amorphous In-Ga oxide (In:Ga = 3:1), O atom (bonded to 1 In and 2 Ga; to 2 Ga without the defect; 3.70 Å from the defect) at interstitial H (charge +1; as a hydroxyl; nearest metals Ga at 2.2 Å, In at 2.6 Å, In at 3.0 Å, Ga at 3.1 Å and In at 3.2 Å) by r2SCAN (remark: not checked against measurements; a learned potential made the glass; without the cell's charged background, about 0.2 eV higher per unit of positive charge; with the core hole its sign may differ) → initial-state O 1s binding-energy shift (relative to its element's mean in the defect-free film) 0.16 eV, initial-state O 1s binding-energy shift (relative to the same atom without the defect) 0.33 eV
the reaction Ir(MeCp)(chd)* → Ir(cyclo[C(CH2)CHCHCHCH])(chd)* + H* on Ir(211) precovered with 7.7 CO per nm², 1.82 nm² cell, chd: 1,3-cyclohexadiene by harmonic transition-state theory on rev-vdW-DF2 (remark: this method missed its lab check on clean surfaces' barriers; any barrier to entering the layer is left out; may be too fast, as any rise to the separated fragments isn't counted) → log10 of the reaction probability per collision from the gas (300 °C, if the layer doesn't block it) 0.0
amorphous phase of In-Ga-Zn-O with 3:2:1 cation stoichiometry, Zn atom (bonded to 5 O; 2.82 Å from the defect) at an O vacancy holding one H (charge +1; as H on metal; the missing O was bonded to 2 In, 1 Ga and 1 Zn; nearest metals In at 2.0 Å, In at 2.1 Å, Ga at 2.7 Å, Zn at 2.9 Å and Zn at 3.0 Å) by r2SCAN (remark: such values missed their lab check; a learned potential made the glass) → quadrupole coupling C_Q of ⁶⁷Zn 28.8 MHz, field-gradient asymmetry η 0.47
HfZrO₄ [Pc], Y_Hf-Mg_Hf associate, polar orthorhombic phase, Hf and Zr in alternate (001) planes, charge 0, spin 1/2, about C1 symmetry, nucleus: O with 2 Zr at 2.09 to 2.10 Å, 1 O at 2.17 Å and 1 Hf at 2.63 Å, with the most spin by DD-PBE0 on HSE06 geometries (remark: a lower, rearranged state exists) → isotropic ¹⁷O hyperfine coupling a -41.8 MHz, axial ¹⁷O hyperfine coupling b (A∥ = a + 2b) -94.6 MHz, quadrupole coupling eQVzz/h of ¹⁷O -9.64 MHz, net spin on the atom (in its Voronoi cell) 0.599 electrons
IrO₂ [P4₂/mnm], vacancy-assisted vanadium migration, replacing iridium, with an iridium-site vacancy as its partner by RPBE on r2SCAN geometries (remark: the same calculation in r2SCAN missed its lab check) → activation energy of diffusion at a fixed vacancy concentration 3.49 eV
splitting of chemisorbed HF into fluorine and hydrogen adatoms on Ru(0001) pre-covered by fluorine at 11.8 atoms/nm², 1.02 nm² surface supercell by harmonic transition-state theory on r2SCAN+rVV10//rev-vdW-DF2 (remark: the same calculation in rev-vdW-DF2 missed its lab check on clean surfaces' barriers; an adsorbed state may be short-lived) → log10 of the forward rate constant in s⁻¹ (200 °C) -5.1, log10 of the forward rate constant in s⁻¹ (300 °C) -1.8, log10 of the forward rate constant in s⁻¹ (400 °C) 0.5
dissociation of adsorbed Cu(CH₃N(CH₃)CH₂C(CH₃)O) into adsorbed Cu and adsorbed CH₃N(CH₃)CH₂C(CH₃)O on the Al/Cu-terminated (001) surface of η2-CuAl, indexed with b < c < a by harmonic transition-state theory on RPBE//rev-vdW-DF2 (remark: the saddle has no imaginary mode on a rigid slab) → log10 of the forward rate constant in s⁻¹ (200 °C) 5.8, log10 of the forward rate constant in s⁻¹ (300 °C) 7.0, log10 of the forward rate constant in s⁻¹ (400 °C) 7.8, log10 of the backward rate constant in s⁻¹ (300 °C, per site at unit coverages) 7.3
amorphous phase of In-Ga-Zn-O with 2:3:1 cation stoichiometry, O atom (bonded to 2 In and 2 Ga; 3.81 Å from the defect) at interstitial H (charge -1; as a hydroxyl; nearest metals Ga at 2.3 Å, Ga at 2.3 Å, Ga at 2.7 Å, In at 2.8 Å and In at 2.9 Å) by r2SCAN (remark: such values missed their lab check; a learned potential made the glass; metals trap two of the electrons, and in HSE06 such forms are almost never as stable as charge +1) → quadrupole coupling C_Q of ¹⁷O 3.49 MHz, field-gradient asymmetry η 0.53
amorphous SiO₂ slab bearing 4.1 OH per square nanometer of surface, band of the O-H stretch of hydrogen-bonded OH bonded to Si (the highest in wavenumber of 3 such; one mode per cell) at the reacting site after the step O-H* + SiMe3(NC4H8) → O-SiMe2(NC4H8)* + CH4, 1.5 nm² supercell by r2SCAN+rVV10 (remark: such values missed their lab check in r2SCAN+rVV10; one small patch, and a learned potential made the glass; the product may have lower forms) → harmonic wavenumber 3418 cm-1, harmonic wavenumber with D in place of H 2490 cm-1
transition state of the gas-phase ligand exchange Ta(N(CH3)2)5 + AlH(CH3)2 → TaH(N(CH3)2)4 + Al(N(CH3)2)(CH3)2, singlet pathway, elementary step 2 of 2 by ωB97X-D3(BJ) → Ta-N distance (bond that the reaction breaks) 2.34 Å, Ta-N Mayer bond order (bond that the reaction breaks) 0.42, Al-H distance (bond that the reaction breaks) 1.80 Å, Al-H Mayer bond order (bond that the reaction breaks) 0.36, Ta-H distance (bond that the reaction forms) 1.89 Å, Ta-H Mayer bond order (bond that the reaction forms) 0.55
ligand-exchange pathway from TaCl₅ + In(CH₃)₃ to Ta(CH₃)Cl₄ + In(CH₃)₂Cl in the gas phase by collision theory for hard spheres 5 Å across (remark: not checked against measurements; no saddle was found, and the real rate may be far lower) → log10 of an upper bound on the rate constant in cm³ molecule⁻¹ s⁻¹ (100 °C, high-pressure limit) -9.7, log10 of an upper bound on the rate constant in cm³ molecule⁻¹ s⁻¹ (200 °C, high-pressure limit) -9.6, log10 of an upper bound on the rate constant in cm³ molecule⁻¹ s⁻¹ (300 °C, high-pressure limit) -9.6, log10 of an upper bound on the rate constant in cm³ molecule⁻¹ s⁻¹ (400 °C, high-pressure limit) -9.6
(001)-oriented monoclinic HfO₂ on amorphous SiO₂, Si atom (bonded to 4 O at 1.57 to 1.88 Å; 1.7 Å from the defect's centre; 3.8 Å into the amorphous SiO2 from the interface) at an O vacancy (charge +2; 4.6 Å into the amorphous SiO2 from the interface) in a stack by HSE06 ΔSCF (remark: atoms' shifts narrowly missed their lab check; one small model of the interface; the frozen core made Si's shifts 12% too large in test molecules; not converged with the cell's size) → core-level Si 2p binding-energy shift (relative to the same atom without the defect) 2.28 eV
hydroxylated m-HfO₂(-111) slab carrying 2.3 terminal OH, 2.3 bridging OH and 2.3 H₂O per square nanometre, reaction O-H* + BCl3 → O-BCl2* + HCl (first ligand exchange), 1.31 nm² surface cell by r2SCAN+rVV10 → highest occupied level of the slab (before the step, relative to vacuum) -6.56 eV, lowest unoccupied level of the slab (before the step, relative to vacuum) -1.74 eV
polar o-ZrO₂ with 6.25% of the cations replaced by In and 1.56% of the O sites left vacant as compensation, biaxially strained (0%) (111) film, single Zr₃₀In₂O₆₃ SQS, coherent polarization reversal, O-crossing path through Pbcm (cation planes traversed) by r2SCAN+rVV10 → mean travel of the anions relative to the cations 0.718 Å, effective charge of an anion over its travel -2.02 e
β-Ga2O3 [C2/m], P on O's site, on the O site with 3 Ga neighbours at a mean 1.91 Å, net spin 0 μB at charge +3 and 1 μB at charge +2, in a metastable form at charge +3 by HSE06 (remark: it has rearranged away from the named sites; one charge is never the lowest (negative U); from an extrapolated curve; such barriers missed their lab check, and real ones can be far lower) → classical capture barrier from the configuration-coordinate curves (electron capture at charge +3) 0.12 eV, Marcus capture barrier (electron capture at charge +3) 0.08 eV
reaction Sc(acac)2* → Sc(CH3C(O)CHC(CH2)O)(acac)* + H* on Sc/Si-terminated ScSi(010) (axes c < a < b), acac: acetylacetonate by harmonic transition-state theory on optB88-vdW//rev-vdW-DF2 (remark: the same calculation in rev-vdW-DF2 missed its lab check on barriers) → log10 of the forward rate constant in s⁻¹ (200 °C) 5.7, log10 of the forward rate constant in s⁻¹ (300 °C) 7.0, log10 of the forward rate constant in s⁻¹ (400 °C) 7.9, log10 of the backward rate constant in s⁻¹ (300 °C, per site at unit coverages) 2.3